Calculated properties

TiCuAu [P6/mmm], 1 + 1 superlattice
functional: DFT (r2SCAN)
N(E) within ~0.4 eV of EF: 0.693 states/eV per atom

Co2ZrSiGe [Cmme], 2 + 2 superlattice
functional: BEEF-vdW
N(E) within ~0.4 eV of EF: 0.656 states/eV per atom